formula & symmetry & system & method & remark & result \\
\hline
SnSiP3 & Pnma & electrons & HSE06 + SOC & - & Seebeck coefficient S at T = 900 K and doping concentration 1e+18 cm⁻³ -1 uV/K; Seebeck coefficient S at T = 900 K and doping concentration 1e+19 cm⁻³ -1 uV/K; Seebeck coefficient S at T = 900 K and doping concentration 1e+21 cm⁻³ 3 uV/K \\
Ba$_2$AuSn$_2$ & C2/m & - & DFT (r2SCAN) & - & Au-site V$_{zz}$ 39.6 ×10²¹ V/m²; Au quadrupolar asymmetry parameter η$_Q$ 0.21; Au quadrupolar coupling magnitude 524 MHz; highest nuclear quadrupole resonance frequency of gold 264 MHz \\
Pd3PtAu4 & I4/mmm & - & DFT (r2SCAN) & - & Pt-site V$_{zz}$ -6.21 ×10²¹ V/m²; Pt quadrupolar asymmetry parameter η$_Q$ 0.00; Au-site V$_{zz}$ 2.11 ×10²¹ V/m²; Au quadrupolar asymmetry parameter η$_Q$ 0.63; Au quadrupolar coupling magnitude 27.9 MHz; highest nuclear quadrupole resonance frequency of gold 14.8 MHz \\
Na$_2$Zn(PO$_4$)(OH) & P2$_1$/c & for T = 300 K & DFT (r2SCAN) & - & frequency at 50% cumulative lattice thermal conductivity for 100 nm grains 49 cm^-1 \\
K$_3$NaV$_2$Cl$_9$ & C2/m & - & hybrid DFT (HSE06) & - & calculated minimum direct energy gap 0.54 eV \\
CrIr4CuGa2 & P4/mmm & - & DFT (r2SCAN) & - & Ir-site V$_{zz}$ 5.20 ×10²¹ V/m²; Ir quadrupolar asymmetry parameter η$_Q$ 0.77 \\
NaBa$_3$N & P6$_3$/mmc & - & r²SCAN+rVV10 & - & E above hull 0.0 meV/atom; cohesion energy 2.94 eV/atom; density of states at the Fermi energy 0.47 per eV per atom; Sommerfeld parameter γ from the bare DOS at E$_F$ 5.60 mJ/(mol K²); crystal density 3.49 g cm⁻³ \\
Na$_5$AuAs$_2$ & R$\bar{3}$m & - & r²SCAN shifted to the HSE06 gap & - & α at 589 nm (direct transitions only) 18 per μm \\
Pt$_2$InSi$_2$ & C2/m & - & DFT (r2SCAN) & - & Pt-site V$_{zz}$ 13.9 ×10²¹ V/m²; Pt quadrupolar asymmetry parameter η$_Q$ 0.76 \\
Ba2YBiO6 & R-3 & at 300 K & DFT (r2SCAN) & - & phonon frequency at which cumulative κ$_{lat}$ reaches 50% of the total 110 cm^-1; phonon frequency at which cumulative κ$_{lat}$ reaches 90% of the total 300 cm^-1 \\
BaOs(PO4)2 & C2/m & - & DFT (r2SCAN) & - & Os-site V$_{zz}$ -39.7 ×10²¹ V/m²; Os quadrupolar asymmetry parameter η$_Q$ 0.38 \\
inverse perovskite Sr$_3$GeO & Pnma & hole transport & HSE06 + SOC & - & Seebeck coefficient S at T = 300 K and doping concentration 1e+21 cm⁻³ 28 uV/K \\
PdSb2S4 & P21/c & holes & r²SCAN + SOC & The undoped crystal's own electrons and holes change the coefficient by 10 μV/K or more up to 10¹⁹ per cm³ at 900 K, and the second set's often at heavier doping and lower temperature too. Those values hang on the gap, and on giving electrons and holes the same relaxation time. r2SCAN usually makes a gap too narrow. HSE06 gives these bands a gap of 1.40 eV & Seebeck coefficient S at T = 300 K and doping concentration 1e+21 cm⁻³ 25 uV/K \\
Ca$_3$In$_2$Si$_3$O$_{12}$ garnet & - & Si$_{In}$ center, in the growth environment that most promotes this defect & r²SCAN with HSE06 band edges & further charges may be stable & formation energy ΔE$_f$ with the Fermi level at the center of the bandgap 0.86 eV \\
TiNi$_2$Ir & P4/mmm & - & DFT (r2SCAN) & - & Ir-site V$_{zz}$ -15.1 ×10²¹ V/m²; Ir quadrupolar asymmetry parameter η$_Q$ 0.00; Ir quadrupolar coupling magnitude 298 MHz; highest nuclear quadrupole resonance frequency of iridium 149 MHz \\
CaPtIrO6 & P-31c & - & r²SCAN + SOC & may be wrong, to judge by measurements & magneto-crystalline anisotropy energy density K$_{MCA}$ 28.7 MJ/m³ \\
Li$_2$SnS$_3$ & C2/c & hole transport & HSE06 + SOC & - & Seebeck coefficient S at T = 300 K and doping concentration 1e+21 cm⁻³ 114 uV/K \\
Ti$_3$Nb$_2$Ir & Cmmm & - & DFT (r2SCAN) & - & Ir-site V$_{zz}$ -4.71 ×10²¹ V/m²; Ir quadrupolar asymmetry parameter η$_Q$ 0.10; Ir quadrupolar coupling magnitude 92.9 MHz; highest nuclear quadrupole resonance frequency of iridium 46.5 MHz \\
Ba2Pt4AuAs3 & P-4m2 & - & DFT (r2SCAN) & - & Au-site V$_{zz}$ 9.66 ×10²¹ V/m²; Au quadrupolar asymmetry parameter η$_Q$ 0.00 \\
film of Zr$_2$InN(0001) [P6$_3$/mmc] on SiO$_2$(101) [I$\bar{4}$2d] & - & - & r²SCAN+rVV10 & - & interface dipole potential step ΔV 0.27 eV \\
BaAu$_2$SnS$_4$ & C222$_1$ & - & r²SCAN+rVV10 & - & root-mean-square displacement of Ba along one axis at 298 K 0.130 angstrom; root-mean-square displacement of Au along one axis at 298 K 0.125 angstrom; root-mean-square displacement of Sn along one axis at 298 K 0.114 angstrom; root-mean-square displacement of S along one axis at 298 K 0.123 angstrom \\
TlAuI$_2$Br$_6$ & P$\bar{1}$ & Au-197 Moessbauer spectrometry & r²SCAN+rVV10 & - & Au quadrupole splitting -0.55 mm/s; Au-site V$_{zz}$ -5.04 ×10²¹ V/m²; Au quadrupolar asymmetry parameter η$_Q$ 0.39 \\
CrMoO4 & Cmmm & - & r²SCAN+U & - & Curie temperature 178 K; Curie–Weiss temperature 159 K; spin-wave stiffness 91 meV Å²; exchange constant A 2.3 pJ/m \\
Ba$_4$Bi$_2$O & I4mm & Te$_{Bi}$ center, Wyckoff site 2a, (x, y, z) = (0, 0, 0.53), atomic chemical potentials minimizing the defect formation energy & r²SCAN+rVV10 with HSE06 band edges & further charges may be stable & formation energy ΔE$_f$ with the Fermi level at the center of the bandgap -0.40 eV \\
CaPdPtGa2 & I-4m2 & - & DFT (r2SCAN) & - & Pt-site V$_{zz}$ -2.75 ×10²¹ V/m²; Pt quadrupolar asymmetry parameter η$_Q$ 0.00 \\
CoZr$_2$S$_4$ & Cm & - & DFT (r2SCAN) & - & root mean square displacement (RMSD) of S along the crystallographic a axis at 298 K 0.080 angstrom; √⟨u_b²⟩ of S at 298 K 0.081 angstrom; r.m.s. amplitude of thermal vibration of S along the c-axis at T = 298 K 0.080 angstrom \\
Cr$_4$InAlC$_2$ & P$\bar{6}$m2 & - & r²SCAN + SOC & - & magneto-crystalline anisotropy energy density K$_{MCA}$ -0.49 MJ/m³; magnetocrystalline anisotropy energy -0.077 meV per magnetic atom \\
NbAuIn2 & P4/mmm & - & DFT (r2SCAN) & - & Au quadrupolar coupling magnitude 311 MHz; highest nuclear quadrupole resonance frequency of gold 155 MHz \\
LaPt2 & P6/mmm & - & DFT (r2SCAN) & - & MFA critical temperature T$_c$ 98 K \\
NbP(001) [I4$_1$md] deposited on PbTe(100) [Fm$\bar{3}$m] & - & - & r²SCAN+rVV10 with HSE06 band edges & this method failed a lab check: a barrier's change between two metals on one substrate & Schottky barrier height for electrons 0.00 eV \\
In0.25Al0.125Ga0.625N/Al0.625Ga0.375N on GaN(0001) & - & - & HSE06 + SOC & this method failed a lab check: barrier for holes & E$_v$(In$_{0.25}$Al$_{0.125}$Ga$_{0.625}$N) - E$_v$(Al$_{0.625}$Ga$_{0.375}$N) 0.509 eV \\
Cu$_2$FeSe$_4$ & Imma & - & r²SCAN + SOC & - & magneto-crystalline anisotropy energy density K$_{MCA}$ 0.054 MJ/m³; magnetocrystalline anisotropy energy 0.046 meV per magnetic atom \\